DFT results

compound	space group	case	theory	remark	⟨vF⟩ [10⁵ m/s]
CoTi	Pm-3m	at 6 GPa	DFT-PBEsol	doubtful	3.192
CoAgZn2	P4/mmm	-1% biaxial strain in the (001) plane	WC	-	4.486
TaNbC	P3m1	-3% biaxial strain in the (11-20) plane	DFT-PBEsol	doubtful	3.274
NaSb	P63/mmc	started as NiAs type	PBEsol+D3(BJ)	doubtful	3.347